Computed values

compound & space group & system & method & remark & result \\
\hline
zero-bias junction of FE ZrO₂(001) (Pca2_1) with Ti-terminated TiN(111) on both sides & - & 8 cation planes thick, rock-salt TiN strained to fit the film, abrupt single-domain model, polarization counted from cubic fluorite, with 1/2 H added for each outermost cation at its top interface, polarized away from the top interface & RPBE on r2SCAN+rVV10 geometries & not checked against measurements; a band edge is near the Fermi level in r2SCAN+rVV10, so carriers may spill into the film & Ez in the film (+z along the out-of-plane polarization) -2.2 MV/cm \\
AlAs & F4̄3m & Be substituting for Al at the Al-core 60° perfect dislocation, Burgers vector 1/2⟨110⟩, line along ⟨110⟩, glide plane (111), core structure: glide set, with a 5/7 ring and a single period, one defect per 16.1 Å of line & HSE06 on r2SCAN geometries & the same calculation in r2SCAN missed its lab check in Si; includes the potential of a charged line, which depends on the cell & defect–dislocation binding energy for q = -1, positive for attraction 0.47 eV \\